Simulation summary

Hf3TiO8 [P-4m2] by DFT (PBE) => lattice constant a 3.557 Å, unit-cell parameter c 10.52 Å, D_calc 8.871 g/cm^3, mean distance to the closest neighbouring atom 2.027 Å
HfO8V2W [Cmmm], non-spin-polarized by r2SCAN meta-GGA => N(E) within ~0.4 eV of EF 0.774 states/eV per atom